Computed values

At the r2SCAN level, a Si dangling bond (backed by three O) with added SH near the interface of SiO2 on Si0.75Ge0.25(001) strained to Si (d_int = 3.6 Å (in a-SiO2, from interface #2)) (remark: one site in one model; the site was built around H, so may be tight; a lower structure may be missing; its depth differs with its charge; not checked against measurements) shows a passivation reaction energy (negative if exothermic) exchanging atoms with orthorhombic S8 and H2 molecules (Fermi level at mid-gap of Si0.75Ge0.25) of -2.63 eV and a passivation energy using H2S, liberating 1/2 H2, negative when exothermic, with EF at gap centre of Si0.75Ge0.25 of -2.34 eV.